low-density amorphous structure of InGaZnO₄ at 5.24 grams per cubic centimetre, O atom (bonded to 1 In, 1 Ga and 1 Zn; 2.95 Å from the defect) at an O vacancy (charge +2; the missing O was bonded to 2 Ga and 2 Zn; nearest metals Zn at 1.8 Å, Zn at 2.5 Å, Ga at 2.5 Å, Ga at 2.6 Å and Zn at 3.5 Å); r2SCAN (remark: such values missed their lab check; a learned potential made the glass; includes a lasting rearrangement of the glass); ¹⁷O quadrupolar coupling constant C_Q: 4.60 MHz; asymmetry η_Q of the quadrupole coupling tensor: 0.57